Simulation summary

orthorhombic Ge3Se4 (P2_12_12_1) by HSE06 => calculated band-gap energy 1.8 eV
In2AsP (P-4m2) by GW (G₀W₀@r2SCAN) => calculated band-gap energy 0.8 eV